HISS run on copper germanide (Cu₃Ge) (space group #221), (311) surface plane, 11.0 Å thick film (remark: doubtful: it includes the strain energy of another functional's geometry) finished: surface energy = 1.28 J/m2